Computed values

When one impact of a neutral 50 eV Ar atom on a-SiO2 with 1.4 free OH/nm² (incident at 30° from the normal, on a line that passes 1.84 Å from O 1.0 Å below the top and 1.53 Å from O 2.8 Å below the top, slab at 0 K, depths below the host's highest atom, negative above it) is calculated with r²SCAN molecular dynamics (remark: one trajectory, not a mean; a learned potential made the glass), the total kinetic energy of the slab atoms after 0.8 fs is 0.00 eV, the total kinetic energy of the slab atoms after 5 fs is 0.00 eV, the total kinetic energy of the slab atoms after 9.2 fs is 0.01 eV, the total kinetic energy of the slab atoms after 13.4 fs is 0.13 eV, the total kinetic energy of the slab atoms after 17.7 fs is 0.65 eV and the total kinetic energy of the slab atoms after 22.1 fs is 1.03 eV.